First-principles data

| Crystal | System | Functional | Remark | E_f [CH4(g)/H2O(g)/H2(g) reference] [eV] |
|---|---|---|---|---|
| CH3O adsorbed on the (211) face of iridium with an existing adlayer of 1.6 acac/nm² | 1.82 nm² cell, acac: acetylacetonate | optB88-vdW//rev-vdW-DF2 | the same calculation in rev-vdW-DF2 missed its lab check on clean surfaces; the layer has a lower arrangement that the search missed; the search may have missed a lower arrangement of the layer | 0.25 |